First-principles data

At the r2SCAN on an unrelaxed geometry taken from a crystal level, gaseous Fe(C6H6NO2)3 (C6H6NO2 has SMILES CC(=O)C(C#N)=C(C)[O-]) (from the crystalline phase in P21/c with Z<sub>prim</sub> = 8) shows a relative energy of the S = 1/2 state with respect to the S = 5/2 state of 81 kJ mol⁻¹ and a relative energy of the S = 3/2 state with respect to the S = 5/2 state of 85 kJ mol⁻¹.